First-principles data

Ni3MnS4 (P-43m, #215), (110) in-plane biaxial strain of -2.25%, no out-of-plane cell relaxation by PET-OMat-S (machine-learned potential) => lowest optical phonon at the zone centre (negative if imaginary) 107.7 cm⁻¹
silicon tetrabromide (I-42m, #121), pressurized to 2 GPa by DFT (LDA) => lowest optical phonon at the zone centre (negative if imaginary) 62.25 cm⁻¹
SnLaMg (I4/mmm, #139) by SevenNet-0 (machine-learned potential) => lowest optical phonon at the zone centre (negative if imaginary) 42.90 cm⁻¹
chalcopyrite CdGeP2 (I-42d) by optB88-vdW => lowest optical phonon at the zone centre (negative if imaginary) 60.02 cm⁻¹
Al4P2AsSb (P-4m2, #115) by GFN1-xTB (tight binding) => lowest optical phonon at the zone centre (negative if imaginary) 18.44 cm⁻¹
Ga3AlSr4O10 (Fmm2, #42) by MACE-MPA-0 (machine-learned potential) => lowest optical phonon at the zone centre (negative if imaginary) -65.72 cm⁻¹
Mg2TeF2 (I4/mmm, #139) by PET-MAD-S 1.6 (machine-learned potential) => lowest optical phonon at the zone centre (negative if imaginary) 57.76 cm⁻¹
In6P5N (C222, #21) by PET-MAD-S 1.6 (machine-learned potential) => lowest optical phonon at the zone centre (negative if imaginary) 62.92 cm⁻¹, mean lattice thermal conductivity at 300 K 35.52 W/(m K), mean lattice thermal conductivity at 300 K with a single isotope of each element 35.72 W/(m K)